Calculated properties

With B2GP-PLYP-D3(BJ)//ωB97X-D3(BJ), we obtain for gaseous FeCpCl(CO) (name: carbonylchloro(cyclopentadienyl)iron) (remark: a ground state's spin is unsure) an electronic energy of the quintet relative to the triplet of 0.09 eV.

Calculations on the reaction ReO2H(g) + e⁻ → Re(O)H(g) + O⁻(g) with CCSD(T)//ωB97X-D3(BJ) (remark: not checked against measurements; a ground state's spin is unsure) yield a thermochemical threshold energy at 0 K of 5.37 eV.

With transition-state theory on r²SCAN-D4//PBE0-D3(BJ), we obtain for the gas-phase reaction Ir(allyl)(C2H4)2 + NH3 → Ir(NH2)(C2H4)2 + propene (remark: not checked against measurements; the saddle lies below the separated products; the barrier from the reactants' complex may be much higher) a log10 of the rate per molecule in s⁻¹ under 100 Pa of the co-reactant (200 °C) of -9.9, a log10 of the rate per molecule in s⁻¹ under 100 Pa of the co-reactant (300 °C) of -7.9 and a log10 of the rate per molecule in s⁻¹ under 100 Pa of the co-reactant (400 °C) of -6.5.

With harmonic transition-state theory on RPBE//rev-vdW-DF2, we obtain for the reaction Al(C2H5)2* + RuF5* → Al(C2H5)2F* + RuF4* on Al-terminated RuAl(100) a log10 of the backward rate constant in s⁻¹ (300 °C, per site at unit coverages) of -10.4.

Calculations on the surface reaction MoO2Cl2* + Si* → MoO2Cl* + SiCl* on the Si-terminated (112) surface of tetragonal MoSi2 with optB88-vdW//rev-vdW-DF2 (remark: the same calculation in rev-vdW-DF2 missed its lab check; the surface itself rearranges) yield an activation barrier from the separately adsorbed reactants of 0.65 eV.

With PBEsol on r²SCAN+rVV10 geometries, we obtain for a vacuum-separated Hf0.5Zr0.5O2 (101) slab containing 5 cation planes and constructed from the tetragonal structure (space group P42/nmc) (indexed on a 3.6 × 3.6 × 5.2 Å cell, Hf and Zr in alternate planes, with 5 H2O taken up on each face per 45 Å² cell) (remark: not checked against measurements) an energy relative to the bulk monoclinic (P21/c) phase and free H2O at 0 K of -66.1 meV per cation and an energy of the crystal that it was cut from relative to the bulk monoclinic (P21/c) phase of 106.6 meV per cation.

With harmonic transition-state theory on r²SCAN+rVV10//rev-vdW-DF2, we obtain for the reaction RuCl2(CO)3* + SiI3* → RuCl(CO)3* + SiClI3* on Ru/Si-terminated CsCl-type RuSi(110) (remark: the same calculation in rev-vdW-DF2 missed its lab check on barriers; further bonds break past the saddle) a log10 of the forward rate constant in s⁻¹ (200 °C, per site at unit coverages) of 1.9, a log10 of the forward rate constant in s⁻¹ (300 °C, per site at unit coverages) of 3.9, a log10 of the forward rate constant in s⁻¹ (400 °C, per site at unit coverages) of 5.4 and a log10 of the backward rate constant in s⁻¹ (300 °C, per site at unit coverages) of 13.1.

With DFT-r2SCAN, we obtain for a vacancy–vacancy defect pair (V_Si–V_Si) in 4H-silicon carbide (on the hexagonal site of Si and the quasi-cubic site of Si, net spin 6 μB at charge -2 and 5 μB at charge -3, in a metastable form at charge -2 and -3) (remark: the same atoms are lower as another defect; the pair isn't bound at some charges; such barriers missed their lab check, and real ones can be far lower) a Marcus capture barrier (electron capture at charge -2) of 0.00 eV.

Calculations on single Ta atom on suspended single-layer 1T-PtSe2 with one V_Se in the top face with r²SCAN+rVV10 (remark: this method missed its lab check; may not be converged) yield an energy relative to the free atom (at the transition state for passing through) of -4.13 eV and an energy relative to bulk Ta (at the transition state for passing through) of 4.18 eV.

Calculations on polar orthorhombic (Pca21) ZrO2 ((111) film at +2% biaxial strain, uniform polarization reversal through the tetragonal structure) with DFT-PBEsol (remark: not checked against measurements) yield a switching barrier of 29.3 meV per formula unit and a spontaneous polarization (half the charge switched along c) of 48.6 μC/cm².

With r²SCAN+rVV10, we obtain for La-doped wurtzite AlN (25% of cations replaced), dopants in full columns along [0001] (stress-free, Al36La12N48 cell) (remark: not checked against measurements) a lattice constant a of 3.307 Å and a lattice constant c of 5.273 Å.

With harmonic transition-state theory on optB88-vdW//rev-vdW-DF2, we obtain for the F-transfer step from adsorbed RuF4 to the Ru(0001) surface, RuF4* → RuF3* + F* (remark: the same calculation in rev-vdW-DF2 missed its lab check on barriers) a log10 of the forward rate constant in s⁻¹ (200 °C) of 10.0, a log10 of the forward rate constant in s⁻¹ (300 °C) of 10.5, a log10 of the forward rate constant in s⁻¹ (400 °C) of 10.8 and a log10 of the backward rate constant in s⁻¹ (300 °C, per site at unit coverages) of 6.6.